DFT results

[LAK on r2SCAN geometries] non-crystalline In–Ga–Zn oxide with [In]:[Ga]:[Zn] = 2:1:2, Zn atom (bonded to 4 O at 1.88 to 2.03 Å), quenched, defect-free, sample ID 7 (remark: such values missed their lab check; a learned potential made the glass): zinc-67 quadrupolar coupling C_Q = 19.0 MHz